HfZrAg [P4/nmm], neutral O interstitial (O_i), 24-atom supercell
functional: r2SCAN
maximum atomic displacement in the host lattice: 0.043 Å

Sr8In2P [P-1], neutral vacant Sr site (Vac_Sr) (6-fold site), 33-atom supercell
functional: r2SCAN
maximum atomic displacement in the host lattice: 1.252 Å

ordered HfS1.5Se0.5 [Pm], neutral Hf self-interstitial (Hf_i), 24-atom supercell
functional: r2SCAN+D3(BJ)
maximum atomic displacement in the host lattice: 0.144 Å

NaInTiF6 [P312], neutral O interstitial, 27-atom cell
functional: r2SCAN
maximum atomic displacement in the host lattice: 1.606 Å

TaFePt14 [P4/mmm], neutral N interstitial, 32-atom cell
functional: r2SCAN
maximum atomic displacement in the host lattice: 0.174 Å

Cd3AsI3 [Pm], neutral He interstitial (He_i), 28-atom supercell
functional: r2SCAN
maximum atomic displacement in the host lattice: 0.071 Å

ordered Cd0.6Hg0.4S0.8Te0.2 [Imm2], neutral Li interstitial (Li_i), 30-atom supercell
functional: r2SCAN
maximum atomic displacement in the host lattice: 0.383 Å

LaN2 [I4/mmm], neutral La self-interstitial (La_i), 24-atom supercell
functional: r2SCAN
maximum atomic displacement in the host lattice: 0.377 Å

BaMg9Al3 [P-1], neutral Mg self-interstitial (Mg_i), 26-atom supercell
functional: r2SCAN
maximum atomic displacement in the host lattice: 2.062 Å

Y8CoIn3 [P63mc], neutral O interstitial (O_i), 24-atom supercell
functional: r2SCAN
maximum atomic displacement in the host lattice: 0.334 Å

ScNbB3 [Cmcm], neutral B self-interstitial (B_i), 50-atom supercell
functional: r2SCAN
maximum atomic displacement in the host lattice: 0.309 Å

Li2CrCl4 [C2/c], neutral Cr interstitial, 28-atom cell
functional: r2SCAN
remark: not the ground state
maximum atomic displacement in the host lattice: 1.599 Å

MnPt5P [P4/mmm], neutral P self-interstitial (P_i), 28-atom supercell
functional: r2SCAN
maximum atomic displacement in the host lattice: 0.285 Å

Zr3C2Si [P63/mmc], neutral O interstitial (O_i), 36-atom supercell
functional: r2SCAN
maximum atomic displacement in the host lattice: 0.602 Å

ordered YGa0.75Al0.25 [Pmm2], neutral Y-on-Ga antisite (Y_Ga) (site 3 of 3), 32-atom supercell
functional: r2SCAN
maximum atomic displacement in the host lattice: 0.212 Å

Sr4PbO5 [I4], neutral vacant O site (Vac_O) (5-fold site), 40-atom supercell
functional: HSE06
maximum atomic displacement in the host lattice: 0.272 Å

ordered In0.75Al0.25P [I-42m], neutral Al self-interstitial (Al_i), 32-atom supercell
functional: PBEsol
maximum atomic displacement in the host lattice: 0.181 Å

TaSn3S8 [P2/m], neutral Cu interstitial, 24-atom cell
functional: r2SCAN+D3(BJ)
maximum atomic displacement in the host lattice: 0.371 Å

Ge5Si7C4 [P1], neutral Ge vacancy (site 1 of 5), 32-atom cell
functional: r2SCAN
maximum atomic displacement in the host lattice: 2.141 Å

La3CrAlS7 [P63], neutral O interstitial (O_i), 24-atom supercell
functional: r2SCAN
maximum atomic displacement in the host lattice: 0.616 Å

Hf5ZrC3N3 [P3m1], neutral H interstitial (H_i), 36-atom supercell
functional: r2SCAN
maximum atomic displacement in the host lattice: 0.132 Å

stillwellite-type SrBPO5, neutral He interstitial (He_i), 24-atom supercell
functional: HSE06
maximum atomic displacement in the host lattice: 0.448 Å

NbWSi3C5 [P3m1], neutral Cu interstitial (Cu_i), 40-atom supercell
functional: r2SCAN
remark: doubtful: the cells may differ in a second way, such as a distortion that only some of them made, so their differences needn't come from the stated change
maximum atomic displacement in the host lattice: 1.493 Å

Ge5Si2C9 [Pm], neutral Ge self-interstitial (Ge_i), 32-atom supercell
functional: PBEsol
maximum atomic displacement in the host lattice: 2.940 Å